{"formula": "fcc Cu(111) roughened by a half-monolayer strip of its own atoms between two straight steps", "case": "steps about 13.1 Å apart, 66 Å² surface cell", "xc": "r2SCAN", "remark": "not checked against measurements", "fraction of reflected electrons that keep their in-plane wavevector": 0.27, "fraction of electrons reflected into another band": 0.00}